{"compound": "Sc at the (10-12)[1-210] symmetric tilt grain boundary of hcp Ru", "system": "replacing ruthenium 1.9 Å from the grain-boundary plane, one solute atom for every 0.69 nm²", "method": "r2SCAN", "remark": "this method missed its lab check", "segregation energy ΔE_seg from a bulk Ru substitutional site (negative if bound) [eV]": -0.19}